DFT results

## oxygen vacancy near the a-HfO2/a-In2O3 interface, a-In2O3 side, 0.5 Å from interface 2, local coordination 1 Hf + 2 In
HSE06 results
remark: one site in one model; one charge is only metastable; the glass itself may hold the carrier; this method missed its lab check
thermodynamic transition level ε(+1/0) relative to the valence band maximum of amorphous In2O3: 2.40 eV
E_CBM(a-In2O3) − ε(+1/0): -0.36 eV
thermodynamic transition level ε(+1/0) relative to the valence band maximum of amorphous HfO2: 2.41 eV
E_CBM(a-HfO2) − ε(+1/0): 3.15 eV